Simulation summary

compound	symmetry	case	theory	remark	result
Zn3Ir2Ti3	P-62m, no. 189	-	HSE06 hybrid DFT	-	density of states within about 0.4 eV of the Fermi level 0.482 states/eV per atom
Ga5N3P2	R3m, no. 160	magnesium substituting for gallium (site 3 of 5), 1 in 15	DFT (PBEsol)	-	density of states within about 0.4 eV of the Fermi level 0.086 states/eV per atom
Co2Nb	Fd-3m, no. 227	-	HISS	doubtful: the cells may be in different spin or electronic states, so their differences needn't come from the stated change	density of states within about 0.4 eV of the Fermi level 0.697 states/eV per atom
Al2Nb2C3	C2/m	-	r2SCAN meta-GGA	-	density of states within about 0.4 eV of the Fermi level 0.343 states/eV per atom; shear modulus (Hill average) 83.14 GPa; Young's modulus (Hill average) 218.4 GPa; Poisson's ratio (Hill average) 0.314; longitudinal speed of sound in a polycrystal 7.397 km/s; transverse speed of sound in a polycrystal 3.854 km/s